First-principles data

Formula & Space group & Method & Formation energy [eV/atom] \\
\hline
Li$_{3}$NbO$_{4}$ (lithium orthoniobate) & I-42m & r2SCAN & -2.58 \\
MoTeSe & Pnnm & HSE06+D3 & -0.54 \\
Sm$_{3}$Ta$_{2}$N$_{6}$ & I4/mmm & r2SCAN & -1.60 \\
AgBiHgI6 & P312 & r2SCAN+rVV10 & -0.34 \\
Zr$_{3}$Te & I-4 & PBEsol & -0.57 \\
BaInGa$_{3}$ & I4mm & r2SCAN & -0.48 \\
Sr2AgReO6 & P21/c & r2SCAN & -2.21 \\
ScIr$_{3}$B$_{2}$ & P6/mmm & r2SCAN & -0.69 \\
NaMoF6 & C2/m & r2SCAN+U & -2.80 \\
ZrCoH$_{6}$ & F-43m & r2SCAN & -0.26 \\
MoO$_{2}$(OH) & P1 & r2SCAN+rVV10 & -1.73 \\
Li$_{5}$Ti$_{3}$Ge$_{2}$B$_{5}$O$_{20}$ & Cmcm & r2SCAN & -2.52 \\
TiBH & R-3m & r2SCAN & -0.82 \\
MgGaGe & P-62m & r2SCAN & -0.03 \\
BiOF (bismuth oxyfluoride) & R-3m & r2SCAN & -1.91 \\
Bi$_{2}$Sb$_{2}$Te$_{3}$ & R-3m & r2SCAN+rVV10 & -0.18 \\